Calculated properties

| crystal | symmetry | case | theory | remark | energy of substitution [eV] |
|---|---|---|---|---|---|
| NbLaSi$_3$ | #194 | substitutional Sr on the La site ($\mathrm{Sr_{La}}$), 1 in every 6 substituted | r²SCAN | - | 1.2 |
| anti-bixbyite Zn$_3$N$_2$ | - | substitutional Ga on the Zn site ($\mathrm{Ga_{Zn}}$), 1 in every 24 substituted | PET-OMat-S (machine-learned potential) | - | -0.2 |
| Sc6P3As2Sb | P-1 | Hf substituting for Sc (next to 2 As, 3 P and 1 Sb), 1 in 18 | PET-OMat-S (machine-learned potential) | - | 0.3 |
| AgIrBa$_2$N | #123 | substitutional B on the N site ($\mathrm{B_{N}}$), 1 in every 6 substituted | r2SCAN+D3(BJ)-ATM+SOC | doubtful: it includes the strain energy of another functional's geometry | 2.1 |
| B$_5$P$_2$As$_2$Sb | #160 | substitutional Si on the As site ($\mathrm{Si_{As}}$) (site 2 of 2), 1 in every 6 substituted | PBEsol | - | 0.5 |
| Ru$_4$SrSb$_{12}$ | #204 | substitutional Ge on the Sb site ($\mathrm{Ge_{Sb}}$), 1 in every 24 substituted | SCAN+rVV10 | doubtful: it includes the strain energy of another functional's geometry | 0.8 |
| Al$_3$Ga$_5$P$_3$As$_5$ | #156 | substitutional In on the Ga site ($\mathrm{In_{Ga}}$) (site 1 of 5), 1 in every 15 substituted | PBEsol | - | 0.3 |
| VSe | Cmcm | Ta substituting for V, 1 in 16 | r²SCAN | - | 2.1 |